r²SCAN predicts that O₂Zr₅ [C2/c] has a nearest neighbours (Zr–O) of 2.26 Å.
r2SCAN+rVV10 gives Cl₆KRbRh [P312] a nearest neighbours (Rh–Cl) of 2.33 Å, a nearest neighbours (K–Cl) of 3.06 Å and a nearest neighbours (Rb–Cl) of 3.25 Å.
r²SCAN gives Be₂Lu₃Si₄ [C2/m] a nearest neighbours (Be–Si) of 2.15 Å and a nearest neighbours (Lu–Si) of 2.89 Å.
r²SCAN predicts that Ag₃Cl₂F₃ [Cm] has a nearest neighbours (Ag–F) of 2.06 Å and a nearest neighbours (Ag–Cl) of 2.40 Å.
r²SCAN gives Al₄HfNb₂ [I4/mmm] a nearest neighbours (Al–Al) of 2.62 Å, a nearest neighbours (Nb–Nb) of 2.71 Å and a nearest neighbours (Hf–Al) of 2.89 Å.
r²SCAN gives Cu₂Pt₅W [I4/mmm] a nearest neighbours (Pt–Cu) of 2.65 Å, a nearest neighbours (Pt–Pt) of 2.74 Å and a nearest neighbours (W–Pt) of 2.74 Å.
r2SCAN+rVV10 predicts that Ba₂CaOSb₂Sr [Immm] has a nearest neighbours (Ca–O) of 2.46 Å, a nearest neighbours (Sr–O) of 2.51 Å, a nearest neighbours (Ba–O) of 2.95 Å and a nearest neighbours (Sr–Sb) of 3.38 Å.
r2SCAN+rVV10 gives Cl₁₈PaTa₆ [R3̄] a nearest neighbours (Ta–Cl) of 2.45 Å and a nearest neighbours (Pa–Cl) of 2.66 Å.
r²SCAN predicts that Hf₄RhZr [P4/mmm] has a nearest neighbours (Hf–Rh) of 2.81 Å, a nearest neighbours (Hf–Hf) of 3.08 Å and a nearest neighbours (Hf–Zr) of 3.21 Å.
r2SCAN+rVV10 predicts that CuPd₂Te₆ [P3̄1m] has a nearest neighbours (Cu–Te) of 2.70 Å and a nearest neighbours (Pd–Te) of 2.71 Å.
r²SCAN gives AuBiMg₃ [P2₁/m] a nearest neighbours (Mg–Au) of 2.59 Å and a nearest neighbours (Mg–Bi) of 2.97 Å.
r²SCAN predicts that CoCuZr₂ [Fm3̄m] has a nearest neighbours (Zr–Co) of 2.80 Å and a nearest neighbours (Zr–Cu) of 2.80 Å.
r²SCAN predicts that CoNi₄Ti₅ [P4/mmm] has a nearest neighbours (Ti–Ni) of 2.51 Å and a nearest neighbours (Ti–Co) of 2.58 Å.
r2SCAN+rVV10 gives C₆H₁₆N₆O₁₀Zn [C2/c] a nearest neighbours (O–H) of 0.98 Å, a nearest neighbours (N–H) of 1.01 Å, a nearest neighbours (C–O) of 1.25 Å, a nearest neighbours (C–N) of 1.33 Å and a nearest neighbours (Zn–O) of 2.08 Å.
r²SCAN predicts that Mn2NiSb6 [P-31m] has a nearest neighbours (Ni–Sb) of 2.61 Å and a nearest neighbours (Mn–Sb) of 2.68 Å.
r²SCAN gives Sc3Ag2In4 [C2/m] a nearest neighbours (Ag–In) of 2.71 Å, a nearest neighbours (Sc–Ag) of 3.15 Å and a nearest neighbours (Sc–In) of 3.16 Å.